Calculated properties

amorphous Sb12Te88
functional: r2SCAN with HSE06's shift
remark: a learned potential made the glass
refractive index at 1550 nm: 5.353

a-Te-Sb-Se (13 at.% Sb and 5 at.% Se, balance Te)
functional: r2SCAN with HSE06's shift
remark: a learned potential made the glass
refractive index at 1550 nm: 4.938